DFT results

r2SCAN meta-GGA predicts that the point defect Cᵢ in Pd₂Si in P6̄2m, hexagonal (C at its preferred site, with 2 Si and 3 Pd in its coordination shell) has a vibrational energy ħω of C in the fixed host (lowest of three modes) of 46 meV, a vibrational energy ħω of C in the fixed host (middle of three modes) of 46 meV and a vibrational energy ħω of C in the fixed host (highest of three modes) of 87 meV.